Calculated properties

formula & functional & remark & nearest-neighbor Pt distance at the step foot [Å] & Bader charge at the foot of the step [e] & absolute Hirshfeld spin moment at the foot of the step [Bohr magnetons] \\
\hline
Au adatom at a close-packed Pt(100) step & r²SCAN+rVV10 & the program warned about an electronic state & 2.71 & 0.00 & 0.00 \\